First-principles data

- Fe3Pt, slab cut parallel to the (111) plane, about 8 Å thick, with palladium in place of the outermost platinum: DFT-PBEsol average nearest-neighbor distance 2.546 Å, out-of-plane distance between the outermost atoms 6.431 Å, distance from a substituent to the closest unsubstituted atom of the slab 2.599 Å